We ran PET-OMat-S (machine-learned potential) on a neutral Ru vacancy (site 2 of 3) in Ru5Pt (P-6m2) (under +1.5% of biaxial strain in the (0001) plane, 24-atom cell, Ru-rich) and found that its formation energy is 3.02 eV.

We ran PET-OMat-S (machine-learned potential) on a neutral Ge vacancy (site 1 of 5) in Ge5Si3 (P3m1) (32-atom cell, Ge-rich) and found that its formation energy is 2.28 eV.